Calculated properties

monoclinic CaSb₂O₄ [C2/m] by r²SCAN+rVV10 => formation energy per atom -2.1 eV atom⁻¹
TaWB [Cmcm] by r²SCAN => formation energy per atom -0.6 eV atom⁻¹
monoclinic Tl₃LaO₆ [P2₁/m] by r²SCAN => formation energy per atom -1.5 eV atom⁻¹
rhombohedral MgHgTe₂ [R3m] by r²SCAN => formation energy per atom -0.6 eV atom⁻¹
C15 YNi₂ by r²SCAN => formation energy per atom -0.4 eV atom⁻¹
orthorhombic chromium monoboride by r²SCAN => formation energy per atom -0.4 eV atom⁻¹; vs lab value: formation enthalpy -75.3 kJ/mol (298.15 K)
monoclinic Sr₇Mn₆O₁₉ [C2/m] by r²SCAN => formation energy per atom -2.7 eV atom⁻¹
monoclinic Sr₂ZnTeO₆ [C2/m] by HSE => formation energy per atom -2.1 eV atom⁻¹